Calculated properties

r2SCANh predicts that Ag2BeGeTe4 (Ama2, No. 40) has a computed bandgap of 0.42 eV. PET-OMAD-S (machine-learned potential) predicts that Cs3Nb2S11 (C2/c, No. 15) has a frequency of the lowest Γ-point optical mode (negative values denote imaginary frequencies) of 19.47 1/cm. r2SCAN-L gives Cr5CuSe8 (F-43m, No. 216) a density of electronic states g(E) within roughly 0.4 eV on either side of the Fermi level of 0.297 states/eV per atom, a spin polarization around the Fermi energy of 92.41 % and a maximum site-projected spin moment of 3.454 μ_B. PBEsol gives ordered AgGaSe0.5Te1.5 (Fmm2, No. 42) a mass density of 7.063 g/cm3, a mean NN distance of 2.658 Å, a unit cell dimension a of 6.433 Å, a unit-cell edge length b of 11.45 Å, a c-axis lattice parameter of 10.43 Å and an avg. NN distance at the Ag site (10 neighbors) of 3.249 Å. HSE06 predicts that Cd4IrAuIn2 (P-6m2) has an atomic volume of 20.8 A^3/atom. AK13 gives AlBiSeTe3Zn (P1, No. 1) an average electron effective mass of 0.41 m_0. rSCAN gives CoPd5Pt2 (I4/mmm, No. 139) (spins ferromagnetic) a net magnetic moment μ of 0.54 μB/atom. HSE06+D3 predicts that ScSb3Se4Te2 (Cm) (-1% uniaxial strain along [010]) has a unit cell dimension a of 20.17 Å, a unit-cell edge length b of 3.974 Å, a c-axis lattice parameter of 7.284 Å, a mass density of 5.613 g/cm3, a mean NN distance of 2.713 Å and a minimum first-shell coordination distance d_min of Se of 2.640 Å. PBEsol predicts that CoFeInTi (F-43m, No. 216) has a frequency of the lowest Γ-point optical mode (negative values denote imaginary frequencies) of 229.3 1/cm. vdW-DF3-opt1 gives AgF6Pt (R-3, No. 148) (at 4 GPa) an atomic volume of 12.4 A^3/atom. r2SCAN gives AuGaHg2Te4 (I-4, No. 82) an atomic volume of 32.7 A^3/atom. LDA gives InMnNiRh (Pmmm, No. 47) a bulk modulus of 186 GPa.